| compound | symmetry | case | method | remark | result |
|---|---|---|---|---|---|
| Ru(0001) fully covered with fcc-site H | - | F atom (in HF, which has no bond to the surface; bonded to H) of reacted XeF2 (split into Xe (with no bond to the surface), F (on Ru) and HF (with H from the slab, with no bond to the surface)), adsorbed at an areal density of 0.99/nm² | r2SCAN on r2SCAN+rVV10 geometries | other products may be lower | atoms-in-molecules (AIM) charge on F in the ground state -0.79 e; Bader atomic charge q(F) in the core-hole final state, hole charge counted -0.09 e; Bader electrons gained by the adsorbate upon core-hole creation (overestimates the charge transfer) 0.36 |
| amorphous SiO2 with 4.1×10¹⁴ OH/cm² | - | (1-ethyl-1,4-cyclohexadiene)(ethylbenzene)ruthenium adsorbed on a full inhibitor layer of butylphosphonic acid (bound by BuPO3H2 + OH* → PC4H10O3* + H2O; 3.4 per nm²), simulation cell cross-section 1.45 nm² | optB88-vdW//r2SCAN+rVV10 | not checked against measurements; one patch of a glass that a learned potential made; the slab has a lower form | E_ads of the molecule (negative = bound) -1.23 eV |
| sp²-bonded a-BN | - | reaction B-N + NH3 → B-NH2 + H-N of one molecule with one B-N bond, for one representative 1.5 Å B–N bond, attacked B coordinated by 3 N, leaving N by 3 B, at 114° and 115° to the breaking bond | r2SCAN+rVV10 | not checked against measurements; the glass is a bond-switching model; other bonds change too | relative energy ΔE of the reactant complex (free gas + empty glass = 0) 0.18 eV |
| 2×1-reconstructed clean Si(001) surface at −3.0% biaxial in-plane strain | - | reaction SiHCl3(g) → SiHCl2* + Cl* (dissociative adsorption; the two halves go to the two atoms of one dimer) at whichever two nearby dimer atoms give the lowest path (bare Si and bare Si), periodic surface cell, 2.22 nm² | transition-state theory on rev-vdW-DF2//r2SCAN+rVV10 | r2SCAN+rVV10 missed its lab check on barriers | lg(r/s⁻¹) per free surface site, gas → TS, 1 Torr, 400 °C 1.9; lg(r/s⁻¹) per free surface site, gas → TS, 1 Torr, 600 °C 1.8; lg(r/s⁻¹) per free surface site, gas → TS, 1 Torr, 800 °C 1.8; lg(r/s⁻¹) per free surface site, gas → TS, 1 Torr, 1000 °C 1.7; log10[k(400 °C)/s⁻¹], starting from the adsorbed state 10.3; log10[k(600 °C)/s⁻¹], starting from the adsorbed state 10.6 |
| amorphous Si3N4 with 4.3 NH2 and 4.3 NH per nm² | - | tetrakis(dimethylamido)hafnium adsorbed on a full inhibitor layer of trichloro(propyl)silane (bound by Si(nPr)Cl3 + H* → SiC3H7Cl2* + HCl; 2.6 per nm²), 1.16 nm² cell | transition-state theory on r2SCAN+rVV10 | not checked against measurements; one patch of a glass that a learned potential made; the slab has a lower form; with estimated vibrations | Arrhenius activation energy of molecular desorption at 250 °C 0.68 eV; log10 of the frequency factor for molecular desorption in s⁻¹ at 250 °C 19.1; log10 of the molecular desorption rate constant in s⁻¹ at 150 °C 11.0; log10 of the molecular desorption rate constant in s⁻¹ at 250 °C 12.6 |
| the gas-phase reaction SnHBr3 → SnBr3 + H | - | - | PBE0-D3(BJ) | - | bond dissociation energy at 298 K (as an enthalpy) 264.9 kJ/mol; entropy change of the reaction at 298 K and 1 bar 119 J/(mol K) |
| InGaZnO4 with an amorphous structure | - | Zn atom (bonded to 4 O; to 5 O without the defect; 3.29 Å from the defect) at interstitial H (charge -1; as a hydroxyl; nearest metals Zn at 2.4 Å, Ga at 2.7 Å, In at 2.8 Å, In at 2.9 Å and Zn at 3.3 Å) | r2SCAN | not checked against measurements; a learned potential made the glass; metals trap two of the electrons, and in HSE06 such forms are almost never as stable as charge +1; includes a lasting rearrangement of the glass; without the cell's charged background, about 0.2 eV higher per unit of positive charge; with the core hole its sign may differ | initial-state contribution to the Zn 1s binding energy shift from the average over Zn atoms in the defect-free film 0.35 eV; Zn 1s BE shift (initial state only, same atom, defective minus pristine) 0.29 eV |
| Si3Ge:P (host space group P-4m2, [P] = 2.5×10²⁰ cm⁻³, 2.08% of Ge sites) | - | ordered-alloy model without spin-orbit coupling, periodic arrangement of neutral dopant atoms, undoped bulk r2SCAN cell dimensions | TASK on r2SCAN geometries | the same calculation in HSE06 missed its lab check | optical effective mass m*_opt from rigidly filling the undoped host's conduction band with as many electrons 0.448 m_e; unscreened intraband plasma energy ħω_p of the dopant-free host with the Fermi level rigidly shifted to the same electron density 0.880 eV |
| Σ75 (7-51)[11-2] symmetric tilt grain boundary in fcc Ag | - | - | r2SCAN | not checked against measurements | Griffith work of fracture of the perfect crystal on the boundary planes 2.22 J/m² |
| amorphous In-Zn oxide (In:Zn = 5:1) | - | O atom (bonded to 4 In; 3.11 Å from the defect) at an O vacancy (charge +2; the missing O was bonded to 3 In and 1 Zn; nearest metals Zn at 2.5 Å, In at 2.6 Å, In at 2.7 Å, In at 2.7 Å and In at 3.0 Å) | HSE06 on r2SCAN geometries | such values missed their lab check; a learned potential made the glass | ¹⁷O quadrupole coupling constant (C_Q) 1.38 MHz |
| Hf0.5Zr0.5O2 (polar orthorhombic, Pca2_1) co-doped with Y on 6.25% and Ge on 3.12% of cation sites, with charge-compensating vacancies on 1.56% of the O sublattice | - | cell and ions relaxed to zero stress, single Zr15Hf14Y2GeO63 SQS cell, single-domain state, 1 along the long axis, 3 along P measured from the fluorite phase | HSE06 | not checked against measurements; functionals disagree widely | piezo coefficient d33 -0.5 pm/V; piezoelectric strain coefficient d33,f of a laterally clamped film, along c -2.00 pm/V |
| gas-phase dissociation CoCp2⁻ → CoCp + Cp⁻ | - | - | ωB97M-V//ωB97X-D3(BJ) | not checked against measurements | D(0 K) 2.57 eV |
| clean W(110) | - | reaction Hf(OiPr)4 → Hf(OiPr)3* + OiPr* (Hf(OiPr)4 = tetraisopropoxohafnium) at a full inhibitor layer of aniline (bound by aniline → C6H6N* + ½ H2; 2.0 per nm²), less one molecule per cell,, simulation cell cross-section 1.48 nm² | rev-vdW-DF2//r2SCAN+rVV10 | not checked against measurements | reaction energy from the separated reactants to the adsorbed products -2.27 eV |
| single Pd atom on a pristine 2D InSe sheet, one monolayer thick and freestanding | - | in its adsorbed configuration | r2SCAN+rVV10 | - | Bader charge of Pd -0.20 e; atomic moment of palladium by Hirshfeld analysis 0.00 μ_B; total spin moment M_tot 0 μ_B; d_min(Pd–Se) 2.54 angstrom; d_min(Pd–In) 2.63 angstrom |
| periodic bulk crystal of CoCl2 | R-3m | etch reaction CoCl2(s) + 2 Hacac(g) → Co(acac)2(g) + 2 HCl(g) | RPBE//r2SCAN+rVV10 | only r2SCAN+rVV10 has a lab check's verdict; another spin state is close in energy | net reaction energy per atom removed 0.70 eV |
| amorphous oxide with a metal composition of In:Ga:Zn = 2:1:2 | - | O vacancy (charge +1; the missing O was bonded to 1 In and 3 Zn; nearest metals In at 2.2 Å, Zn at 2.2 Å, Zn at 2.3 Å, Zn at 2.5 Å and Zn at 3.7 Å) | r2SCAN | not checked against measurements; a learned potential made the glass; it may ionize in a larger cell; this form is never the stable one in HSE06 | rms width of the whole ESR spectrum from In, Ga and H hyperfine coupling 482.0 mT; root-mean-square width of the entire electron spin resonance spectrum arising from indium, gallium and hydrogen hyperfine interactions (neglecting the nucleus that broadens it most) 26.4 mT; participation ratio (PR) of the spin density as a fraction of a roughly 160-atom cell 0.043 |